Relaxed structures from a DFT study of Ta on Si's site at the Si core of the Frank partial of vacancy type in SiC (P63mc)

They can include metastable forms and reference structures, such as a clean host or a free molecule. Learned potentials proposed many of the starting structures, and made any amorphous part.

The defect in the dipole's cell (C360Si359Ta, charge +1), relaxed in r2SCAN:
720
Lattice="15.9459 -19.0004 0.0069 16.0182 19.0004 0.1043 0 0 12.3107" pbc="T T T"
C 15.936 -9.072 0.031
Si 19.473 -8.437 0.049
C 21.252 -8.998 0.052
C 14.196 -6.486 0.05
C 19.48 -6.548 0.071
Si 15.982 -5.929 0.068
Si 21.234 -5.871 0.074
C 16.031 -4.059 0.105
C 21.249 -4.003 0.094
C 10.71 -3.705 0.068
Si 17.793 -3.439 0.11
Si 12.55 -3.335 0.104
C 17.872 -1.565 0.15
C 8.99 2.863 0.12
Si 21.242 3.998 0.148
C 10.689 5.602 0.117
Si 7.119 5.744 0.067
C 16.011 5.929 0.123
C 21.275 5.856 0.105
Si 12.458 6.371 0.12
Si 17.769 6.572 0.115
C 7.127 7.652 0.065
C 12.468 8.25 0.097
C 17.769 8.463 0.091
Si 10.66 8.675 0.087
Si 15.992 9.075 0.091
C 10.663 10.558 0.066
C 12.693 -1.51 0.187
Si 10.982 -0.87 0.236
Si 16.131 -0.935 0.161
Si 21.339 -0.918 0.152
C 16.126 0.93 0.193
Si 14.389 1.55 0.208
Si 19.521 1.552 0.224
C 14.294 3.409 0.163
C 19.49 3.423 0.156
Si 10.735 3.743 0.155
Si 16.031 4.056 0.153
C 11.045 0.918 0.295
C 21.253 0.911 0.308
Si 9.225 1.024 0.399
Si 6.359 0.232 1.224
C 4.495 -0.356 1.346
C 25.264 0.453 1.333
C 7.999 -3.314 1.406
C 2.63 -2.901 1.446
Si 4.46 -2.304 1.419
Si 0.803 0.324 1.43
C 16.785 -16.753 1.47
C 18.619 -14.2 1.52
C 13.233 -14.035 1.5
Si 15.034 -13.484 1.514
Si 20.408 -13.519 1.548
C 15.042 -11.568 1.542
C 9.73 -11.087 1.52
Si 13.288 -10.816 1.537
C 7.945 -8.38 1.501
Si 11.515 -8.141 1.539
C 6.166 -5.67 1.476
Si 7.971 -5.219 1.462
Si 24.223 -1.113 1.535
C 30.91 -0.31 1.549
Si 27.188 0.534 1.511
C 6.35 2.285 1.48
Si 2.669 2.879 1.47
C 20.401 -11.589 1.574
Si 18.609 -10.996 1.562
C 18.598 -9.097 1.581
C 13.266 -8.927 1.555
C 23.925 -8.75 1.6
Si 16.83 -8.456 1.577
Si 22.118 -8.309 1.596
C 16.844 -6.567 1.604
C 22.118 -6.44 1.61
C 11.52 -6.261 1.556
Si 18.609 -5.939 1.614
Si 13.34 -5.829 1.592
Si 23.865 -5.717 1.6
C 18.645 -4.065 1.642
C 13.399 -3.981 1.638
C 23.844 -3.894 1.596
Si 15.182 -3.417 1.65
Si 20.392 -3.408 1.643
Si 9.818 -3.009 1.61
Si 25.497 -2.983 1.593
C 29.124 -2.96 1.582
C 27.365 2.527 1.56
Si 29.191 3.033 1.578
Si 8.04 3.306 1.633
Si 23.872 3.813 1.576
C 8.029 5.216 1.619
C 23.932 5.655 1.588
Si 25.751 6.022 1.607
Si 9.777 6.093 1.647
Si 20.412 6.513 1.642
C 9.797 7.978 1.629
Si 7.982 8.37 1.606
C 15.124 8.42 1.635
C 20.418 8.394 1.621
Si 23.993 8.733 1.608
Si 13.33 8.935 1.632
Si 18.655 9.078 1.625
C 13.32 10.836 1.609
C 18.643 10.977 1.607
Si 11.511 11.289 1.603
Si 22.202 11.421 1.602
Si 16.86 11.63 1.605
C 11.498 13.207 1.59
C 16.843 13.553 1.585
Si 13.225 14.066 1.589
Si 18.641 14.173 1.577
Si 14.983 16.744 1.561
C 15.278 -1.554 1.698
C 20.485 -1.547 1.685
Si 13.55 -0.915 1.724
Si 18.725 -0.939 1.695
Si 16.954 1.562 1.734
C 11.68 3.32 1.706
C 16.895 3.438 1.696
C 22.092 3.361 1.685
Si 13.41 3.988 1.697
Si 18.638 4.058 1.69
C 13.372 5.839 1.663
C 18.64 5.933 1.657
Si 15.125 6.534 1.658
C 9.951 -1.178 1.804
C 13.57 0.926 1.757
C 18.69 0.927 1.754
Si 11.829 1.506 1.808
Si 22.161 1.516 1.87
C 8.766 -0.068 2.047
C 7.283 -0.557 2.612
Si 24.477 1.275 2.824
Si 7.182 -2.507 2.901
Si 3.572 0.306 2.919
C 14.041 -16.691 3.006
Si 15.877 -16.095 3.015
C 15.914 -14.172 3.047
Si 12.382 -13.291 3.045
Si 8.848 -7.842 3.04
C 8.833 -5.945 3.018
Si 5.314 -4.945 3.008
C 5.347 -3.001 2.968
C 1.724 -0.325 2.958
C 3.588 2.237 3
Si 5.407 2.908 3.027
Si 17.715 -13.555 3.063
C 17.717 -11.637 3.093
C 12.383 -11.38 3.07
Si 15.944 -10.967 3.087
Si 21.265 -10.887 3.122
Si 10.638 -10.56 3.061
C 15.936 -9.073 3.109
C 21.252 -8.998 3.129
C 10.601 -8.671 3.071
Si 14.179 -8.363 3.101
Si 19.473 -8.436 3.126
Si 24.799 -8.047 3.14
C 14.196 -6.486 3.128
C 19.481 -6.548 3.149
C 24.801 -6.174 3.137
Si 15.982 -5.929 3.146
Si 10.662 -5.567 3.095
Si 26.522 -5.278 3.135
C 10.71 -3.705 3.145
Si 22.989 -3.322 3.135
C 26.494 -3.343 3.128
Si 28.161 -2.35 3.105
C 23.155 -1.423 3.106
C 28.066 -0.27 3.052
Si 29.971 0.358 3.079
C 24.695 3.093 3.088
Si 26.54 3.334 3.114
C 5.383 4.87 3.08
C 26.599 5.252 3.136
Si 7.118 5.744 3.144
Si 23.071 6.338 3.138
C 7.127 7.652 3.142
C 23.076 8.21 3.145
C 10.663 10.558 3.144
C 21.305 10.851 3.143
C 15.976 10.978 3.148
Si 14.177 11.542 3.145
Si 19.539 11.588 3.141
C 14.152 13.483 3.128
C 19.53 13.508 3.12
Si 15.933 14.182 3.121
C 15.908 16.113 3.101
Si 17.733 16.749 3.087
Si 21.235 -5.87 3.152
C 16.031 -4.059 3.183
C 21.253 -4.002 3.171
Si 17.793 -3.439 3.188
Si 12.55 -3.334 3.182
C 17.871 -1.566 3.228
Si 16.131 -0.936 3.239
Si 21.356 -0.916 3.226
C 8.99 2.863 3.198
C 14.294 3.409 3.241
C 19.492 3.422 3.232
Si 10.735 3.743 3.232
Si 21.245 3.995 3.221
Si 16.031 4.056 3.231
C 10.689 5.602 3.194
C 16.011 5.929 3.201
C 21.275 5.854 3.182
Si 12.458 6.371 3.197
Si 17.769 6.572 3.193
C 12.468 8.249 3.175
C 17.769 8.463 3.168
Si 10.66 8.675 3.165
Si 21.32 8.962 3.155
Si 15.992 9.075 3.169
C 12.693 -1.51 3.265
Si 10.982 -0.87 3.314
C 16.124 0.929 3.272
Si 14.388 1.55 3.286
Si 19.538 1.552 3.298
C 11.045 0.918 3.373
C 21.279 0.916 3.376
Si 9.225 1.024 3.477
Si 6.359 0.232 4.301
C 4.495 -0.356 4.424
C 25.257 0.459 4.41
C 16.782 -16.753 4.548
Si 7.971 -5.219 4.54
C 7.999 -3.314 4.484
C 2.63 -2.902 4.523
Si 4.46 -2.304 4.496
Si 0.794 0.325 4.504
Si 2.667 2.879 4.547
C 18.618 -14.201 4.598
C 13.232 -14.036 4.578
Si 15.032 -13.485 4.591
Si 20.408 -13.519 4.626
C 15.041 -11.569 4.62
C 9.73 -11.093 4.595
Si 18.608 -10.997 4.639
Si 13.287 -10.818 4.614
C 13.266 -8.928 4.632
C 7.946 -8.381 4.578
Si 11.515 -8.141 4.616
C 11.52 -6.261 4.634
C 6.166 -5.671 4.554
C 29.112 -2.938 4.648
Si 24.227 -1.11 4.612
C 30.894 -0.308 4.619
Si 27.183 0.538 4.556
C 6.35 2.285 4.557
C 27.363 2.524 4.639
Si 23.871 3.807 4.649
Si 14.976 16.751 4.635
C 20.401 -11.589 4.652
C 18.598 -9.097 4.658
C 23.925 -8.751 4.678
Si 16.83 -8.456 4.655
Si 22.118 -8.31 4.673
C 16.844 -6.568 4.681
C 22.118 -6.44 4.687
Si 18.61 -5.938 4.691
Si 13.34 -5.829 4.669
Si 23.866 -5.717 4.677
C 18.646 -4.065 4.719
C 13.399 -3.981 4.716
C 23.845 -3.895 4.673
Si 15.182 -3.417 4.727
Si 20.395 -3.407 4.718
Si 9.818 -3.009 4.688
Si 25.497 -2.982 4.669
Si 29.188 3.031 4.653
Si 8.04 3.306 4.71
C 8.029 5.216 4.696
C 23.931 5.652 4.663
C 13.372 5.839 4.741
C 18.64 5.932 4.734
Si 25.751 6.012 4.678
Si 9.777 6.093 4.725
Si 15.125 6.534 4.736
Si 20.412 6.513 4.718
C 9.797 7.977 4.706
Si 7.982 8.37 4.683
C 15.124 8.42 4.712
C 20.417 8.394 4.698
Si 23.993 8.732 4.685
Si 13.329 8.935 4.709
Si 18.655 9.078 4.702
C 13.32 10.835 4.686
C 18.643 10.977 4.684
Si 11.512 11.29 4.68
Si 22.203 11.42 4.679
Si 16.86 11.63 4.682
C 11.497 13.209 4.667
C 16.844 13.553 4.662
Si 13.22 14.077 4.66
Si 18.642 14.173 4.655
C 15.277 -1.554 4.776
C 20.49 -1.545 4.758
Si 13.55 -0.915 4.802
Si 18.729 -0.938 4.77
C 13.57 0.926 4.835
C 18.697 0.927 4.827
Si 16.958 1.562 4.809
C 11.681 3.32 4.784
C 16.896 3.438 4.772
C 22.089 3.363 4.764
Si 13.411 3.988 4.775
Si 18.638 4.057 4.766
C 9.951 -1.178 4.882
Si 11.829 1.506 4.886
Si 22.161 1.519 4.953
C 8.766 -0.068 5.124
C 7.284 -0.558 5.69
Si 24.465 1.279 5.885
C 5.347 -3.001 6.046
Si 7.182 -2.507 5.978
C 1.721 -0.325 6.032
Si 3.571 0.306 5.995
C 14.039 -16.69 6.083
Si 15.876 -16.095 6.091
C 15.913 -14.172 6.125
Si 17.715 -13.555 6.14
Si 12.381 -13.291 6.121
C 12.383 -11.38 6.148
Si 10.637 -10.56 6.136
C 10.601 -8.672 6.148
Si 8.847 -7.842 6.117
C 8.833 -5.945 6.096
Si 5.314 -4.945 6.085
C 28.058 -0.267 6.115
C 3.587 2.237 6.077
Si 5.407 2.908 6.104
C 17.717 -11.637 6.171
Si 15.943 -10.968 6.164
Si 21.265 -10.887 6.199
C 15.936 -9.073 6.186
C 21.252 -8.999 6.207
Si 14.179 -8.363 6.178
Si 19.473 -8.436 6.204
Si 24.799 -8.048 6.217
C 14.196 -6.487 6.205
C 19.481 -6.548 6.227
C 24.801 -6.176 6.214
Si 15.982 -5.929 6.223
Si 21.235 -5.87 6.229
Si 10.662 -5.567 6.173
Si 26.521 -5.278 6.212
C 21.252 -4.002 6.248
C 10.71 -3.705 6.223
Si 22.989 -3.324 6.21
C 26.493 -3.343 6.206
Si 28.158 -2.347 6.179
C 23.152 -1.425 6.181
Si 29.964 0.359 6.151
C 24.693 3.096 6.164
Si 26.536 3.336 6.182
C 5.383 4.87 6.157
C 26.599 5.253 6.212
Si 7.119 5.744 6.222
Si 23.07 6.339 6.212
C 7.127 7.652 6.22
C 23.076 8.211 6.222
C 17.769 8.463 6.246
Si 10.66 8.675 6.242
Si 21.32 8.962 6.232
Si 15.992 9.075 6.246
C 10.664 10.558 6.221
C 21.304 10.85 6.221
C 15.976 10.978 6.225
Si 14.177 11.543 6.22
Si 19.539 11.588 6.219
C 14.151 13.485 6.199
C 19.53 13.508 6.198
Si 15.932 14.182 6.196
C 15.905 16.115 6.175
Si 17.732 16.749 6.163
C 16.031 -4.059 6.26
Si 17.793 -3.439 6.264
Si 12.549 -3.335 6.259
C 17.872 -1.565 6.304
C 12.692 -1.51 6.342
Si 16.132 -0.935 6.316
Si 21.355 -0.917 6.302
C 16.128 0.93 6.349
C 8.99 2.863 6.275
C 14.295 3.409 6.318
C 19.49 3.423 6.309
Si 10.735 3.743 6.31
Si 21.241 3.999 6.296
Si 16.032 4.056 6.308
C 10.689 5.602 6.272
C 16.011 5.929 6.279
C 21.274 5.857 6.258
Si 12.458 6.371 6.275
Si 17.77 6.571 6.27
C 12.468 8.249 6.253
Si 10.981 -0.87 6.391
Si 14.391 1.55 6.364
Si 19.535 1.553 6.375
C 11.044 0.918 6.45
C 21.274 0.915 6.454
Si 9.225 1.024 6.554
Si 6.359 0.232 7.379
C 4.494 -0.356 7.501
C 25.242 0.458 7.48
C 16.784 -16.752 7.624
C 6.166 -5.671 7.632
Si 7.971 -5.219 7.617
C 7.999 -3.314 7.562
C 2.629 -2.902 7.6
Si 4.46 -2.305 7.573
Si 0.799 0.325 7.58
Si 27.162 0.547 7.602
C 6.35 2.285 7.635
Si 2.669 2.879 7.624
C 18.618 -14.2 7.675
C 13.231 -14.035 7.656
Si 15.033 -13.484 7.668
Si 20.408 -13.519 7.703
C 15.041 -11.568 7.698
C 20.401 -11.589 7.729
C 9.729 -11.088 7.671
Si 18.609 -10.996 7.716
Si 13.287 -10.817 7.691
C 18.598 -9.097 7.736
C 13.266 -8.927 7.71
Si 16.83 -8.456 7.732
C 7.945 -8.38 7.656
Si 11.515 -8.141 7.693
C 11.52 -6.261 7.712
Si 13.34 -5.829 7.747
C 23.846 -3.899 7.748
Si 25.496 -2.985 7.745
C 29.119 -2.954 7.716
Si 24.22 -1.117 7.686
C 30.897 -0.308 7.691
C 27.359 2.528 7.717
Si 29.188 3.033 7.728
Si 23.867 3.815 7.72
C 23.93 5.656 7.739
Si 25.749 6.021 7.75
C 11.497 13.207 7.745
C 16.843 13.553 7.739
Si 13.223 14.067 7.733
Si 18.641 14.173 7.732
Si 14.979 16.746 7.71
C 23.925 -8.751 7.756
Si 22.118 -8.31 7.75
C 16.844 -6.567 7.759
C 22.118 -6.441 7.765
Si 18.609 -5.939 7.768
Si 23.866 -5.721 7.753
C 18.645 -4.065 7.797
C 13.399 -3.981 7.793
Si 15.182 -3.417 7.804
Si 20.393 -3.408 7.795
Si 9.818 -3.009 7.765
C 20.486 -1.545 7.834
Si 18.727 -0.938 7.847
Si 8.04 3.306 7.788
C 22.084 3.369 7.839
Si 18.639 4.057 7.845
C 8.029 5.216 7.774
C 13.373 5.839 7.819
C 18.641 5.932 7.813
Si 9.777 6.093 7.802
Si 15.125 6.534 7.813
Si 20.412 6.514 7.796
C 9.797 7.978 7.784
Si 7.982 8.37 7.761
C 15.124 8.42 7.79
C 20.418 8.394 7.776
Si 23.992 8.733 7.762
Si 13.33 8.935 7.787
Si 18.655 9.078 7.78
C 13.32 10.836 7.763
C 18.643 10.977 7.762
Si 11.511 11.289 7.757
Si 22.202 11.421 7.757
Si 16.859 11.63 7.759
C 15.278 -1.554 7.852
Si 13.55 -0.915 7.879
C 13.57 0.926 7.912
C 18.7 0.928 7.907
Si 16.959 1.562 7.888
C 11.681 3.32 7.861
C 16.896 3.438 7.851
Si 13.411 3.988 7.852
C 9.951 -1.178 7.96
Si 11.83 1.506 7.963
Si 22.145 1.527 8.023
C 8.766 -0.068 8.202
C 7.283 -0.557 8.768
Si 24.42 1.297 8.918
C 5.347 -3.001 9.123
Si 7.182 -2.507 9.056
C 1.722 -0.325 9.109
C 28.085 -0.323 9.149
Si 3.572 0.306 9.072
C 14.041 -16.687 9.161
Si 15.883 -16.092 9.169
C 15.915 -14.17 9.202
Si 17.717 -13.554 9.217
Si 12.384 -13.285 9.198
C 17.718 -11.636 9.248
C 12.384 -11.377 9.226
Si 15.945 -10.965 9.241
Si 10.637 -10.559 9.214
C 10.601 -8.672 9.226
Si 8.847 -7.842 9.195
C 8.833 -5.945 9.174
Si 5.314 -4.945 9.163
Si 28.174 -2.394 9.25
C 23.134 -1.446 9.247
Si 29.997 0.362 9.23
C 3.588 2.237 9.155
Si 5.407 2.908 9.182
C 24.689 3.1 9.236
Si 26.523 3.369 9.243
C 5.384 4.87 9.235
Si 17.733 16.749 9.24
Si 21.265 -10.887 9.277
C 15.936 -9.072 9.263
C 21.252 -8.998 9.285
Si 14.179 -8.362 9.256
Si 19.473 -8.437 9.281
Si 24.798 -8.048 9.296
C 14.196 -6.486 9.283
C 19.48 -6.549 9.304
C 24.8 -6.174 9.294
Si 15.982 -5.929 9.301
Si 21.233 -5.873 9.306
Si 10.662 -5.567 9.25
Si 26.521 -5.283 9.29
C 16.031 -4.059 9.337
C 21.248 -4.006 9.326
C 10.71 -3.705 9.3
Si 17.792 -3.439 9.342
Si 12.55 -3.335 9.337
Si 22.983 -3.334 9.282
C 26.494 -3.344 9.283
C 26.597 5.271 9.284
C 10.689 5.602 9.35
Si 7.119 5.744 9.3
C 21.275 5.856 9.338
Si 23.071 6.339 9.291
Si 17.769 6.572 9.348
C 7.127 7.652 9.298
C 12.468 8.25 9.33
C 23.077 8.211 9.3
C 17.769 8.463 9.324
Si 10.66 8.675 9.32
Si 21.32 8.962 9.31
Si 15.992 9.075 9.324
C 10.663 10.558 9.299
C 21.304 10.851 9.298
C 15.976 10.978 9.303
Si 14.177 11.542 9.298
Si 19.539 11.588 9.297
C 14.151 13.485 9.278
C 19.529 13.508 9.275
Si 15.932 14.181 9.274
C 15.906 16.113 9.252
C 17.872 -1.565 9.381
C 12.693 -1.51 9.42
Si 16.131 -0.936 9.393
Si 21.347 -0.92 9.379
C 16.126 0.929 9.425
Si 14.389 1.55 9.44
C 8.99 2.863 9.353
C 14.295 3.409 9.396
C 19.492 3.422 9.389
Si 10.735 3.743 9.388
Si 21.243 3.999 9.376
Si 16.031 4.056 9.386
C 16.011 5.929 9.356
Si 12.458 6.371 9.353
Si 10.982 -0.87 9.469
C 11.045 0.918 9.528
C 21.287 0.915 9.54
Si 19.538 1.553 9.457
Si 9.225 1.024 9.632
Si 6.359 0.232 10.456
C 25.075 0.465 10.526
C 7.999 -3.314 10.639
C 4.494 -0.356 10.578
C 16.784 -16.753 10.702
C 13.242 -14.02 10.734
Si 15.041 -13.476 10.746
C 7.945 -8.38 10.734
C 6.165 -5.671 10.709
Si 7.971 -5.219 10.695
C 2.629 -2.901 10.678
Si 4.46 -2.305 10.651
Si 0.804 0.324 10.659
Ta 27.13 0.543 10.743
C 6.35 2.285 10.713
Si 2.67 2.879 10.702
C 18.618 -14.2 10.753
Si 20.408 -13.519 10.781
C 15.045 -11.563 10.775
C 20.401 -11.589 10.807
C 9.73 -11.088 10.751
Si 18.609 -10.996 10.795
Si 13.289 -10.814 10.769
C 18.598 -9.097 10.814
C 13.267 -8.926 10.787
C 23.925 -8.751 10.834
Si 16.83 -8.456 10.81
Si 22.118 -8.309 10.829
Si 11.515 -8.141 10.771
C 16.844 -6.568 10.837
C 22.118 -6.439 10.843
C 11.52 -6.261 10.789
Si 18.609 -5.939 10.846
Si 13.34 -5.829 10.824
Si 23.866 -5.716 10.833
C 23.844 -3.889 10.829
Si 9.818 -3.009 10.843
Si 25.501 -2.979 10.827
C 29.118 -2.951 10.804
Si 24.161 -1.136 10.765
C 30.901 -0.312 10.773
C 27.362 2.631 10.797
Si 29.213 3.057 10.81
Si 23.873 3.81 10.804
C 23.931 5.653 10.819
Si 25.75 6.021 10.835
Si 7.982 8.37 10.839
Si 23.993 8.733 10.841
C 13.32 10.836 10.842
C 18.643 10.977 10.839
Si 11.511 11.288 10.835
Si 22.202 11.421 10.835
Si 16.859 11.63 10.837
C 11.498 13.207 10.823
C 16.843 13.553 10.817
Si 13.224 14.066 10.816
Si 18.641 14.173 10.81
Si 14.982 16.743 10.79
C 18.645 -4.065 10.875
C 13.399 -3.981 10.871
Si 15.182 -3.417 10.882
Si 20.392 -3.409 10.873
C 15.278 -1.554 10.93
C 20.485 -1.546 10.913
Si 18.725 -0.939 10.925
Si 8.04 3.306 10.866
C 11.681 3.32 10.939
C 16.895 3.438 10.928
C 22.089 3.365 10.922
Si 13.411 3.988 10.93
Si 18.638 4.058 10.923
C 8.029 5.216 10.852
C 13.372 5.839 10.896
C 18.641 5.933 10.89
Si 9.777 6.093 10.88
Si 15.125 6.534 10.891
Si 20.412 6.514 10.875
C 9.797 7.978 10.862
C 15.124 8.42 10.868
C 20.418 8.394 10.854
Si 13.33 8.935 10.865
Si 18.655 9.078 10.858
C 9.951 -1.178 11.037
Si 13.55 -0.915 10.957
C 13.57 0.926 10.99
C 18.693 0.927 10.982
Si 11.83 1.506 11.041
Si 16.955 1.562 10.963
Si 22.129 1.53 11.133
C 8.766 -0.068 11.28
C 7.283 -0.557 11.845
Si 7.182 -2.507 12.134
Si 24.423 1.298 12.107
C 14.041 -16.693 12.239
Si 15.882 -16.094 12.248
Si 5.314 -4.945 12.241
C 5.347 -3.001 12.201
C 1.723 -0.325 12.189
Si 3.572 0.306 12.151
C 3.588 2.238 12.233
C 15.915 -14.171 12.28
Si 17.717 -13.554 12.296
Si 12.386 -13.282 12.281
C 17.718 -11.637 12.327
C 12.386 -11.375 12.303
Si 15.945 -10.965 12.321
Si 10.638 -10.559 12.294
C 10.601 -8.671 12.304
Si 14.179 -8.362 12.334
Si 8.847 -7.842 12.273
C 8.833 -5.945 12.251
Si 10.662 -5.567 12.328
C 23.136 -1.424 12.346
C 28.118 -0.351 12.346
Si 30.001 0.348 12.321
Si 5.407 2.908 12.26
C 24.702 3.108 12.32
C 5.384 4.87 12.313
C 15.907 16.113 12.332
Si 17.733 16.749 12.319
Si 21.265 -10.887 12.355
Si 24.798 -8.047 12.374
C 24.8 -6.173 12.371
Si 26.522 -5.282 12.369
Si 22.983 -3.326 12.371
C 26.497 -3.344 12.363
Si 28.181 -2.391 12.358
Si 26.534 3.375 12.365
C 26.601 5.275 12.377
Si 23.071 6.338 12.371
C 23.077 8.21 12.378
Si 21.32 8.962 12.388
C 21.305 10.851 12.376
C 15.976 10.978 12.381
Si 14.177 11.542 12.377
Si 19.539 11.588 12.374
C 14.151 13.484 12.359
C 19.529 13.508 12.353
Si 15.933 14.181 12.353
